First-principles data

We ran r2SCAN+rVV10 on monoclinic CoGa₂VTe₆ (C2, No. 5) and found that its density is 6.43 g/cm³, its energy above competing phases is 81 meV/atom, its cohesive energy is 3.41 eV/atom and its states at Fermi level is 0.25 per eV per atom.

When cubic MgFeRuSi (F4̄3m, No. 216) is calculated with DFT (r2SCAN), the density is 6.76 g/cm³, the energy above competing phases is 248 meV/atom, the cohesive energy is 4.48 eV/atom and the states at Fermi level is 0.43 per eV per atom.

When triclinic AuCrF₇ (P1̄, No. 2) is calculated with r2SCAN+U+rVV10, the density is 5.36 g/cm³ and the energy above competing phases is 5 meV/atom.

We ran DFT (r2SCAN) on monoclinic Hf₄Zr₃N (C2, No. 5) and found that its density is 10.20 g/cm³, its energy above competing phases is 27 meV/atom, its cohesive energy is 6.43 eV/atom and its states at Fermi level is 0.58 per eV per atom.

When SrW5Ge3 (P-1) is calculated with DFT (r2SCAN), the density is 11.64 g/cm³, the energy above competing phases is 72 meV/atom, the cohesive energy is 6.04 eV/atom and the states at Fermi level is 0.36 per eV per atom.

When orthorhombic GeBN₂Cl (Pca2₁, No. 29) is calculated with r2SCAN+rVV10, the density is 3.29 g/cm³, the energy above competing phases is 70 meV/atom and the cohesive energy is 5.12 eV/atom.

When cubic V₂WMo (F4̄3m, No. 216) is calculated with DFT (r2SCAN), the density is 10.95 g/cm³, the energy above competing phases is 18 meV/atom, the cohesive energy is 5.83 eV/atom and the states at Fermi level is 0.89 per eV per atom.

When hexagonal FeIr (P6̄m2, No. 187) is calculated with DFT (r2SCAN), the density is 15.56 g/cm³, the energy above competing phases is 108 meV/atom, the cohesive energy is 5.99 eV/atom and the states at Fermi level is 0.68 per eV per atom.

We ran DFT (r2SCAN) on orthorhombic ZrRu₂O₅ (Pnma, No. 62) and found that its density is 7.41 g/cm³, its energy above competing phases is 100 meV/atom and its cohesive energy is 6.04 eV/atom.

We ran DFT (r2SCAN) on tetragonal Tl₄TiO₄ (I4̄, No. 82) and found that its density is 8.87 g/cm³, its energy above competing phases is 29 meV/atom and its cohesive energy is 4.29 eV/atom.

When cubic La₃Th₄Ga₃ (Im3̄m, No. 229) is calculated with DFT (r2SCAN), the density is 8.41 g/cm³, the energy above competing phases is 171 meV/atom, the cohesive energy is 4.65 eV/atom and the states at Fermi level is 1.06 per eV per atom.

We ran DFT (r2SCAN) on monoclinic Mo₉Si (C2/m, No. 12) and found that its density is 9.69 g/cm³, its energy above competing phases is 94 meV/atom, its cohesive energy is 5.57 eV/atom and its states at Fermi level is 0.61 per eV per atom.

We ran DFT (r2SCAN) on AlCr2Te4 (P-3m1) and found that its density is 5.50 g/cm³, its energy above competing phases is 21 meV/atom, its cohesive energy is 3.28 eV/atom and its states at Fermi level is 0.26 per eV per atom.

We ran r2SCAN+rVV10 on tetragonal NiIn₂Sb₃ (I4cm, No. 108) and found that its density is 7.40 g/cm³, its energy above competing phases is 277 meV/atom, its cohesive energy is 3.05 eV/atom and its states at Fermi level is 0.32 per eV per atom.

When tetragonal LaF₂ (I4/mmm, No. 139) (without spin polarization) is calculated with DFT (r2SCAN), the density is 5.88 g/cm³, the cohesive energy is 5.67 eV/atom and the states at Fermi level is 0.658 per eV per atom.

When monoclinic FeV(BO₃)₂ (P2₁/c, No. 14) is calculated with r2SCAN+U, the density is 4.14 g/cm³ and the energy above competing phases is 2 meV/atom.

When hexagonal NaAuTe (P6₃/mmc, No. 194) is calculated with r2SCAN+rVV10, the density is 7.47 g/cm³, the cohesive energy is 3.05 eV/atom and the states at Fermi level is 0.029 per eV per atom.

We ran DFT (r2SCAN) on hexagonal SrCaAu₂As₂ (P6₃/mmc, No. 194) and found that its density is 7.89 g/cm³, its energy above competing phases is 12 meV/atom, its cohesive energy is 3.76 eV/atom and its states at Fermi level is 0.13 per eV per atom.

We ran r2SCAN+rVV10 on monoclinic Ge₂TeS₆ (Cc, No. 9) and found that its density is 3.37 g/cm³, its energy above competing phases is 37 meV/atom and its cohesive energy is 3.46 eV/atom.

When tetragonal BaMn₃Se₄ (I4̄2m, No. 121) is calculated with DFT (r2SCAN), the density is 4.83 g/cm³ and the cohesive energy is 3.94 eV/atom.

When triclinic SrIr₂O₅ (P1̄, No. 2) is calculated with r2SCAN+rVV10, the density is 8.20 g/cm³, the energy above competing phases is 94 meV/atom and the cohesive energy is 5.39 eV/atom.

We ran DFT (r2SCAN) on orthorhombic Sr₃ZrSe₅ (Pmma, No. 51) and found that its density is 4.33 g/cm³, its energy above competing phases is 41 meV/atom and its cohesive energy is 4.70 eV/atom.

When monoclinic CuSc₂TaN₄ (P2₁/c, No. 14) is calculated with DFT (r2SCAN), the density is 6.77 g/cm³, the energy above competing phases is 40 meV/atom and the cohesive energy is 6.36 eV/atom.

When Li4InO2 (Immm) is calculated with DFT (r2SCAN), the density is 3.59 g/cm³, the energy above competing phases is 95 meV/atom, the cohesive energy is 3.66 eV/atom and the states at Fermi level is 0.08 per eV per atom.